First-principles data

Within r2SCAN+rVV10, amorphous Si12Te49Se39 (remark: a learned potential made the glass; this method failed its lab check; its conductivities tend to be low) is found to have a thermal conductivity (Allen-Feldman, 300 K) of 0.128 W m-1 K-1 and a thermal diffusivity at room temperature of 0.109 mm²/s. Within r2SCAN+rVV10, glassy Ge0.6Bi0.34Si0.06O1.83 (remark: a learned potential made the glass; this method failed its lab check; its conductivities tend to be low) is found to have a thermal conductivity (Allen-Feldman, 300 K) of 0.492 W m-1 K-1 and a thermal diffusivity at room temperature of 0.239 mm²/s. glassy Ge44S56 was studied in r2SCAN+rVV10 (remark: a learned potential made the glass; this method failed its lab check; its conductivities tend to be low), where its thermal conductivity (Allen-Feldman, 300 K) equals 0.244 W m-1 K-1 and its thermal diffusivity at room temperature equals 0.164 mm²/s. Within r2SCAN+rVV10, glassy As42S58 (remark: a learned potential made the glass; this method failed its lab check; its conductivities tend to be low) is found to have a thermal conductivity (Allen-Feldman, 300 K) of 0.182 W m-1 K-1 and a thermal diffusivity at room temperature of 0.127 mm²/s. Within r2SCAN+rVV10, glassy Si–N–H (83 at.% Si, 7 at.% N and 10 at.% H, 2.344 g/cm3) (remark: a learned potential made the glass; this method failed its lab check; its conductivities tend to be low) is found to have a thermal conductivity (Allen-Feldman, 300 K) of 0.694 W m-1 K-1 and a thermal diffusivity at room temperature of 0.393 mm²/s. Within r2SCAN+rVV10, Sn0.66Si0.2Mg0.14Ox glass (remark: a learned potential made the glass; this method failed its lab check; its conductivities tend to be low) is found to have a thermal conductivity (Allen-Feldman, 300 K) of 0.722 W m-1 K-1 and a thermal diffusivity at room temperature of 0.310 mm²/s. Within r2SCAN+rVV10, glassy Si0.52Mg0.37Al0.11O1.575 (remark: a learned potential made the glass; this method failed its lab check; its conductivities tend to be low) is found to have a thermal conductivity (Allen-Feldman, 300 K) of 1.06 W m-1 K-1 and a thermal diffusivity at room temperature of 0.495 mm²/s. Within r2SCAN+rVV10, amorphous Si60H21N19 at 2.312 g/cm³ (remark: a learned potential made the glass; this method failed its lab check; its conductivities tend to be low) is found to have a thermal conductivity (Allen-Feldman, 300 K) of 0.662 W m-1 K-1 and a thermal diffusivity at room temperature of 0.364 mm²/s. glassy Ge22Sb18Se60 was studied in r2SCAN+rVV10 (remark: a learned potential made the glass; this method failed its lab check; its conductivities tend to be low), where its thermal conductivity (Allen-Feldman, 300 K) equals 0.156 W m-1 K-1 and its thermal diffusivity at room temperature equals 0.119 mm²/s. glassy Si0.56Al0.44OxNy (N/(N+O) = 0.09) was studied in r2SCAN+rVV10 (remark: a learned potential made the glass; this method failed its lab check; its conductivities tend to be low), where its thermal conductivity (Allen-Feldman, 300 K) equals 1.05 W m-1 K-1 and its thermal diffusivity at room temperature equals 0.525 mm²/s. glassy Hf0.31Zr0.29La0.21Ti0.19O1.895 was studied in r2SCAN+rVV10 (remark: a learned potential made the glass; this method failed its lab check; its conductivities tend to be low), where its thermal conductivity (Allen-Feldman, 300 K) equals 0.848 W m-1 K-1 and its thermal diffusivity at room temperature equals 0.347 mm²/s. Mg0.44Al0.34B0.14Si0.08Ox glass was studied in r2SCAN+rVV10 (remark: a learned potential made the glass; this method failed its lab check; its conductivities tend to be low), where its thermal conductivity (Allen-Feldman, 300 K) equals 1.25 W m-1 K-1 and its thermal diffusivity at room temperature equals 0.514 mm²/s.